Computed values

Formula; Symmetry; Method; Largest spin moment within a sphere [μB]
CrMnAl; P3m1; r²SCAN; 3.39
cubic double perovskite Cs2AgFeBr6; -; r2SCAN+U+rVV10; 3.94
VCo3Zn2; Cmmm; r²SCAN; 1.22
K2Rh2NpS6; C2/m; r²SCAN; 2.89